Q: What does HSE give for a neutral Cu interstitial in LaCrF6 (Fm-3m) (32-atom cell)?
A: The maximum spin magnetic moment on a single atom is 2.577 μ_B.

Task: estimate the GGA-PBEsol result for ReTl2Cl2Br4 (C2/m) (remark: not the ground state).
Answer: maximum spin magnetic moment on a single atom 1.858 μ_B